{"compound": "Ba3Mg4La", "space_group": "#123", "system": "substitutional Y on the La site (Y(La)), sublattice concentration 1/4", "method": "DFT-HSE06", "energy of substitution [eV]": 0.20}
{"compound": "A15 tungsten", "method": "DFT-PBEsol", "density of states within about 0.4 eV of the Fermi energy [states/eV per atom]": 0.440}